compound & space group & theory & remark & ω_max(Γ) [cm⁻¹] \\
\hline
HfSnS4 & P3m1, #156 & rev-vdW-DF2 & without LO-TO splitting & 346 \\